DFT results

| compound | space group | case | method | remark | result |
|---|---|---|---|---|---|
| GaAsP<sub>2</sub> | - | isolated sheet, ε = +1.5% along the shortest lattice translation, zero transverse strain | r2SCAN | doubtful | conduction band minimum below the vacuum level 5.44 eV |
| MgNbO<sub>3</sub> | Pm-3m | - | PBEsol | - | heat of formation -2.26 eV per atom |
| FePd | P6<sub>3</sub>/mmc | - | MACE-MPA-0 (machine-learned potential) | - | bulk modulus B<sub>0</sub> 165 GPa |
| Ga<sub>3</sub>AlN<sub>3</sub>P | P3m1 | - | PBE+D3(BJ) | - | density of states N(E) averaged over approximately E<sub>F</sub> ± 0.2 eV 0.059 states/eV per atom |
| Ca<sub>3</sub>Sn<sub>2</sub>Te<sub>7</sub> | I4/mmm | under 2 GPa pressure | PBEsol | - | lattice parameter a 5.483 Å; unit cell dimension c 25.24 Å; density ρ 5.475 g/cc; average nearest-neighbor distance ⟨d<sub>NN</sub>⟩ 2.899 Å; mean distance between the Ca site and its first-shell neighbors 3.426 Å |
| spinel Mg<sub>2</sub>VO<sub>4</sub> | - | AFM, alternating (001) planes | PBEsol | - | magnetization M 0.00 Bohr magnetons per atom |
| rock-salt ZrN | - | +3% uniaxial deformation along [111] | PET-OMat-S (machine-learned potential) | without LO-TO splitting | maximum zone-center phonon frequency (no LO-TO splitting) 457 1/cm |
| sulvanite-type Cu<sub>3</sub>TaSe<sub>4</sub> | - | +2.4% uniaxial deformation along [111] | optB88-vdW | - | effective mass of electrons 1.11 mₑ |
| NiAs-type NiBi | - | +2% uniaxial deformation along [0001] | LDA | without LO-TO splitting | maximum zone-center phonon frequency (no LO-TO splitting) 209 1/cm |
| InPbI<sub>3</sub> | Cmcm | - | r2SCAN | - | relative permittivity ε<sub>r</sub> (electronic contribution, averaged over directions) 6.399; static refractive index n(0) averaged over directions 2.530 |
| VNbO4 | I41md | spins alternating (001) planes | r2SCAN | doubtful: it includes the strain energy of another functional's geometry | energy relative to the ferromagnetically initialized configuration 63.79 meV per V atom |
| CrCoAs | P4/nmm | +3% (001) biaxial strain | LDA | - | density of states N(E) averaged over approximately E<sub>F</sub> ± 0.2 eV 1.160 states/eV per atom; spin polarization ratio near the Fermi energy 62.63 %; maximum spin magnetic moment on a single atom 1.845 Bohr magnetons; strain energy 23.64 meV per atom; ⟨σ<sub>∥</sub>⟩ (tension positive) 9.620 GPa |